Simulation summary

Q: What does PBEsol give for Ni5SnAs2(001) surface in Immm, No. 71 (11.1-Å-thick slab)?
A: The work function is 4.97 eV.